We ran DFT-PBEsol on Mg3ZnO4 [#12] (-3.6% (001) biaxial strain, out-of-plane dimension fixed) and found that its calculated band gap is 3.8 eV.

We ran DFT-PBEsol on Li2NbBiO6 [#148] (-0.75% strain applied along the [0001] axis) and found that its volume is 11 Å³/atom.